Simulation summary

| Formula | Space group | System | Functional | Remark | Result | experiment |
|---|---|---|---|---|---|---|
| F3La4N3 | P2/m | -4.5% (001) biaxial strain | PBE | - | effective mass of electrons 0.65 m_e | - |
| PbGe5 | I-4m2 | - | r2SCAN | - | volume 26 Å^3/atom | - |
| YNbO4 (yttrium niobate) | P2_1 | - | PBE | - | lattice parameter along the a axis 5.243 Å; cell length b 5.221 Å; c-axis length 5.427 Å; theoretical density 5.552 g cm⁻³; avg. NN distance rNN 2.018 Å; conventional unit-cell parameter β 98.31 ° | YNbO4 (β-fergusonite, C2/c): density 5.57 g/cm³ (calculated from cell) |
| Si7Sn | Pm | -0.5% (001) biaxial strain | GFN1-xTB (tight binding) | - | energy relative to the unstrained structure 0.590 meV atom⁻¹; direction-averaged in-plane stress σip (positive for tension) -0.792 GPa | - |
| Ba2O6RuTi | P4/mmm | - | PBEsol | doubtful | net magnetization 0.0 μB/atom | - |
| Co7Fe2Ni | P3m1 | - | SevenNet-l3i5 (machine-learned potential) | - | volume 10 Å^3/atom | - |
| Co2Mn3NiSi6 | Cmmm | - | MACE-MPA-0 (machine-learned potential) | - | GH 77.08 GPa; E_VRH 197.5 GPa; Hill-averaged Poisson ratio 0.281; polycrystalline P-wave velocity 6.887 km s⁻¹; S-wave velocity of the polycrystalline material 3.800 km s⁻¹; θD from elastic constants 533.2 K | - |
| GeN4Sn2 | P2_1/m | - | PBEsol | - | effective mass of electrons 0.13 m_e | - |
| N3Pb3V | Cmcm | - | WC | - | formation energy from the elements 0.0 eV per atom | - |
| InI (indium(I) iodide) | Pm-3m | - | LDA | - | calculated E_gap 0.2 eV | - |
| CHfNNb | P3m1 | - | PBEsol | - | formation energy from the elements -0.9 eV per atom | - |
| GeNi3PtSi3 | Pm | +1% (001) biaxial strain | PBE | - | electronic density of states near the Fermi level (within about 0.2 eV) 0.291 states/eV per atom; energy relative to the unstrained structure 2.084 meV atom⁻¹; direction-averaged in-plane stress σip (positive for tension) 2.366 GPa | - |